First-principles data

[HSE06 hybrid DFT] YCu3AsP (P-3m1), (2,2) superlattice (remark: doubtful: it includes the strain energy of another functional's geometry): E_form = -0.67 eV atom⁻¹
[DFT-LDA] PtGeSe (P2_13) (remark: doubtful: it includes the strain energy of another functional's geometry): E_form = -0.59 eV atom⁻¹
[r2SCAN meta-GGA] NdCd (Pm-3m) (remark: doubtful: the cells may be in different spin or electronic states, so their differences needn't come from the stated change): V/N = 30.1 Å^3/atom
[HSE06 hybrid DFT] Mg2CrMoN4 (P-3m1), (2,2) superlattice: DOS within ~0.4 eV of EF = 0.028 states/eV per atom